DFT results

VW₃N₄ (Imm2, No. 44) by SevenNet-l3i5 (machine-learned potential) (remark: without LO-TO splitting) -> ω_max(Γ) 568 cm^-1
Au₃In₃BiSb₂ (P3m1, No. 156) by DFT (PBEsol) (remark: without LO-TO splitting) -> ω_max(Γ) 128 cm^-1
Ti₆CoCu₅ (C2/m, No. 12) by DFT (r2SCAN) (remark: doubtful; without LO-TO splitting) -> ω_max(Γ) 273 cm^-1
SrAgBiSe3 (P21/m) by PET-MAD-S 1.6 (machine-learned potential) (remark: without LO-TO splitting) -> ω_max(Γ) 159 cm^-1
ScAgGa (P63/mmc) by PET-MAD-S 1.6 (machine-learned potential) (remark: without LO-TO splitting) -> ω_max(Γ) 254 cm^-1
VHfNbC₃ (P3m1, No. 156) by MACE-MPA-0 (machine-learned potential) (remark: without LO-TO splitting) -> ω_max(Γ) 632 cm^-1
MnPt6Zn5 (Cmmm) by DFT (PBEsol) (remark: not the ground state; without LO-TO splitting) -> ω_max(Γ) 242 cm^-1
AgCu₅ (P4/mmm, No. 123) by MACE-MPA-0 (machine-learned potential) (remark: without LO-TO splitting) -> ω_max(Γ) 225 cm^-1
CsCdTlCl₆ (P312, No. 149) by DFT (PBEsol) (remark: without LO-TO splitting) -> ω_max(Γ) 242 cm^-1
KAlS₂ (C2/c, No. 15) by SevenNet-l3i5 (machine-learned potential) (remark: without LO-TO splitting) -> ω_max(Γ) 495 cm^-1
SrAuCuGe2 (I-4m2) by DFT (PBEsol) (remark: without LO-TO splitting) -> ω_max(Γ) 216 cm^-1
NaFeP (P4/nmm, No. 129) by PET-OMat-S (machine-learned potential) (remark: without LO-TO splitting) -> ω_max(Γ) 391 cm^-1